Computed values

intermetallic PtNi2Cu3Al6 (space group Fmm2), lead dopant on an aluminum site (next to 6 Al, 2 Cu, 4 Ni and 2 Pt), 1/12 substitution | DFT-r2SCAN | DOS within ~0.4 eV of EF: 0.240 states/eV per atom
Sc3Pt2Au (space group P4/mmm), neutral Pt-on-Au antisite, 24-atom cell, from the pure elements | PET-OMat-S (machine-learned potential) | formation energy: -0.67 eV
ordered PtS0.5Se0.75Te0.75 (space group P1), neutral tellurium on the platinum site (next to 2 S and 4 Te), supercell size: 24 atoms, reference: pure elements | DFT (LDA) (remark: doubtful: it includes the strain energy of another functional's geometry) | formation energy: 1.25 eV
Mo2VSnS8 (molybdenum vanadium tin sulfide) (space group P3m1) | rVV10 | DOS within ~0.4 eV of EF: 0.204 states/eV per atom | spin polarization ratio near the Fermi energy: -25.27 % | highest spin moment of any atom: 0.803 Bohr magnetons
Sr2CaSnTe4 (strontium calcium tin telluride) (space group P2/m), aluminum dopant on a tin site, 1/4 substitution | PBEsol+SOC | cell spin magnetic moment: 0.991 Bohr magnetons | highest spin moment of any atom: 0.176 Bohr magnetons | maximum on-site orbital magnetic moment (absolute value): 0.004 Bohr magnetons
LuBi2O4At (space group P4/mmm), magnesium dopant on a bismuth site, 1/8 substitution | DFT-PBEsol | energy of substitution: -1.44 eV
intermetallic MnAl5 (space group P-62m), (10-10) face, film thickness 12.1 Å | DFT-PBEsol | calculated band gap Eg: 0.00 eV
Ba2SrCl6 (barium strontium chloride) (space group P-62m), iodine dopant on a chlorine site (12-fold site), 1/36 substitution | DFT-r2SCAN | energy of substitution: 1.77 eV
intermetallic ScHfRhZn (space group P4mm), lithium dopant on a zinc site, 1/8 substitution | DFT-r2SCAN | unit-cell edge length a: 3.262 Å | c-axis lattice parameter: 6.615 Å | average distance from the dopant site to its 8 nearest neighbors: 2.873 Å | per-atom volume change ΔV/V0: 0.271 %
intermetallic Pt5In2 (space group Cccm), (110) face, film thickness 11.9 Å | r²SCAN+SOC (remark: doubtful: it includes the strain energy of another functional's geometry) | specific surface energy: 1.34 J m-2
PuOI (space group P4/nmm) | LDA+U | highest spin moment of any atom: 5.078 Bohr magnetons
B2NP (space group R3m) | DFT-HSE06 | calculated band gap Eg: 1.09 eV
AuAsS4 (space group P-1), neutral missing gold atom (site 1 of 2), supercell size: 36 atoms, reference: pure elements | r²SCAN+rVV10 | formation energy: 1.22 eV
intermetallic Sr3Mg4Au4 (space group Immm) | TASK | DOS within ~0.4 eV of EF: 0.420 states/eV per atom
TiPtSi2 (titanium platinum silicide) (space group Pmn21), (100) face, film thickness 8.0 Å | r²SCAN+SOC | DOS within ~0.2 eV of EF: 0.435 states/eV per atom
intermetallic VCr2Mn (space group I4/mmm), (100) face, film thickness 10.0 Å | r²SCAN-L | electron work function: 4.76 eV
ScNbSi (scandium niobium silicide) (space group I4/mmm) | mBEEF | DOS within ~0.2 eV of EF: 1.005 states/eV per atom
Zr3Zn3N (space group Fd-3m), Sn substituting for Zn (6-fold site), 1 in 12 | DFT-HSE06 | DOS within ~0.4 eV of EF: 0.487 states/eV per atom
ordered Hf0.5Zr0.5Ir3 (space group P4/mmm), titanium dopant on a zirconium site, 1/4 substitution | DFT-r2SCAN | DOS within ~0.4 eV of EF: 0.704 states/eV per atom
Sr2SnO4 (strontium tin oxide) (space group P42/ncm), copper dopant on a tin site, 1/4 substitution | DFT-PBEsol (remark: doubtful: the moment doesn't fit the electron count, so bands are partly filled on this k-mesh) | cell spin magnetic moment: 0.778 Bohr magnetons | highest spin moment of any atom: 0.312 Bohr magnetons
Sr2AgGe2 (strontium silver germanide) (space group C2/m), neutral carbon at an interstitial site, 30-atom simulation cell | DFT-r2SCAN | DOS within ~0.4 eV of EF: 0.319 states/eV per atom
NpCu2Ge2 (neptunium copper germanide) (space group I4/mmm), (100) face, film thickness 6.0 Å | DFT (LDA) | electron work function: 4.30 eV
W2Mo2S5Te3 (space group P3m1), neutral S-on-Te antisite (site 2 of 3), 48-atom cell | HISS | calculated largest Eg near the Fermi energy: 0.344 eV | calculated energy gap between occupied and unoccupied states: 0.344 eV
Hf2ZrRu3Co3Al3 (space group Imm2) | DFT-r2SCAN | mean nearest-neighbour (NN) distance of zirconium for a coordination number of 8: 2.658 Å